r2SCAN+rVV10 gives MoO2Cl2 adsorbed on a full inhibitor layer of methoxytrimethylsilane (bound by SiMe3(OMe) → SiC4H11O* + ½ H2; 2.6 per nm²) on bare Mo(110) (1.54 nm² cell) a shortest distance from the molecule's O to the surface's Mo of 2.00 Å, a shortest distance from the molecule's Mo to the surface's Mo of 2.57 Å, a height of the precursor's Mo above the undisturbed layer's top heavy atom of -3.0 Å and a net Bader charge of the adsorbed molecule of -2.03 e.
r2SCAN predicts that an Au substitutional on Hf (AuHf) in baddeleyite-type HfO2 (ground-state configuration in each charge state) (remark: not checked against measurements) has a transition level above valence band (+1/-1) of 0.82 eV, a pressure coefficient of the transition level's height above the valence band (+1/-1) of 12 meV/GPa and a pressure coefficient of the transition level's depth below the conduction band (+1/-1) of -6 meV/GPa.
DD-RSH-CAM predicts that an Au substitutional on Si (AuSi) in β-Si3N4 has a distance from the Au atom to its nearest neighbour, N (charge +3) of 1.95 Å, a displacement of the Au atom from the lattice site (charge +3) of 0.48 Å, a distance from the Au atom to its nearest neighbour, N (charge +1) of 1.94 Å, a displacement of the Au atom from the lattice site (charge +1) of 0.36 Å, a distance from the Au atom to its nearest neighbour, N (charge 0) of 1.95 Å and a displacement of the Au atom from the lattice site (charge 0) of 0.16 Å.
r2SCAN with a full core hole gives an O atom (neighbours In at 2.06 Å (which has 5 O), In at 2.07 Å (6 O), In at 2.12 Å (5 O), Zn at 2.48 Å (5 O)) in amorphous indium gallium zinc oxide with an atomic ratio of In:Ga:Zn = 4:1:1 (defect-free, melt-quenched sample 4, broadened by 1 eV, energy scale aligned to the experimental peak of ZnO) (remark: not checked against measurements; a learned potential made the glass) a peak cross-section of the O K-edge absorption (1st of 3 peaks) of 1.04 Mb, a peak cross-section of the O K-edge absorption (2nd of 3 peaks) of 0.77 Mb and a peak cross-section of the O K-edge absorption (3rd of 3 peaks) of 0.66 Mb.
r2SCAN-D4//ωB97X-D3(BJ) gives the gas-phase reaction Si(CH3)3(N(CH3)2) + Si(OCH3)(OSiH3)3 → Si(CH3)3(OSi(OSiH3)3) + N(CH3)3 (second reactant: a molecular model of a methoxy group; surface modeled: silica) (remark: not checked against measurements) an activation enthalpy at 298 K (from separated reactants, singlet path) of 235.2 kJ/mol.
rev-vdW-DF2 predicts that the SiH3N(CH3)2_ads → N(CH3)2_ads + SiH3_ads step on the Ru/Si-terminated surface of CsCl-type RuSi(110) (remark: this method missed its lab check; the saddle has no imaginary mode on a rigid slab; it probably has a faster way to split) has an activation barrier from the adsorbed reactant of 1.11 eV and an energy of the transition state relative to the gas-phase reactant of -1.00 eV.
r2SCAN+rVV10 with HSE06 band edges gives a Ge substitutional on As (GeAs) in In3AlAs4 [#215] (ordered alloy, elemental reference states for all atomic chemical potentials) (remark: not checked against measurements) a formation energy with Fermi level in mid gap of 1.51 eV and a most stable charge with Fermi level in mid gap of -1 e.
HSE06 predicts that a Sn–vacancy defect pair (SnIn–VIn) in InGaZnO4 [#10] (Ga and Zn ordered in rows, charge -1, spin 1/2, on the In site with 6 O at a mean 2.19 Å and the In site with 6 O at a mean 2.19 Å, about C1 symmetry, nucleus: O with 1 Zn at 2.02 Å and 2 In at 2.23 Å, with the most spin) has an isotropic ¹⁷O hyperfine coupling a of -50.4 MHz, an axial ¹⁷O hyperfine coupling b (A∥ = a + 2b) of -133 MHz, a quadrupole coupling eQVzz/h of ¹⁷O of -14.6 MHz, a field-gradient asymmetry η of 0.02, a net spin on the atom (in its Voronoi cell) of 0.926 electrons and a net s spin on the atom (in its PAW sphere) of 0.013 electrons.
r2SCAN predicts that an isolated [111] wire in vacuum, 0.99 nm in diameter, of Au [#225] (31 atoms per unit cell, T = 300 K, transport along the wire axis, projected onto atomic spheres) has a share of the ballistic conductance (on the undercoordinated atoms) of 76.0 %.
PBE0-D3(BJ)/SMD//B3LYP-D4 with no outer waters gives the aqueous equilibrium [Sr(H2O)9]²⁺ + Cl⁻ ⇌ [SrCl(H2O)7]⁺ + 2 H2O (remark: the same calculation in ωB97M-V/SMD missed its lab check; the method's mean absolute error on like measurements is 8.8 log units) a log10 of the binding constant at 25 °C of 5.4.
HSE06-D3//r2SCAN+rVV10 gives benzene adsorbed on amorphous SiO2 with 4.1 F per nm² (coverage 0.69 per nm², intact) (remark: not checked against measurements; one small patch, and a learned potential made the glass; the surface is metastable, as it has a lower form) an adsorption energy (negative if bound) of -0.63 eV.
HSE06 (partly with r2SCAN force constants) + Boltzmann transport (3- and 4-phonon and isotope scattering) predicts that beta-Ga2O3 [#12] (RTA, 300 K) has a phonon mean free path (below which 10% of the heat is carried) of 4.8 nm, a phonon mean free path (below which 50% of the heat is carried) of 75 nm and a phonon mean free path (below which 90% of the heat is carried) of 780 nm.
rev-vdW-DF2//r2SCAN+rVV10 gives H2O2 on 4H-SiC(0001) terminated by one H atom per surface Si atom (coverage 1.02 per nm², reacted: split into OH (with H from the surface, on Si) and OH2 (unbound), 1 O-O and 1 O-H bonds opened and 1 O-H bond formed) (remark: not checked against measurements; other products may be lower) a reactive adsorption energy from the gas (negative if exothermic) of -4.67 eV.
ωB97M-V//ωB97X-D3(BJ) predicts that the gas-phase dissociation Te(OH)(OMe) → Te(OH) + OCH3 (remark: not checked against measurements) has a bond dissociation energy at 0 K of 2.28 eV.
r2SCAN+rVV10 gives the perovskite compound CaHfO3 (P21/m film in (001) orientation, strained +3% along both in-plane directions) (remark: not checked against measurements) a calculated band gap of 4.85 eV.
PBEsol predicts that the (10-14) twin boundary of WC-structured TaN (remark: not checked against measurements; a lower structure may exist) has a work of separation of 4.71 J/m².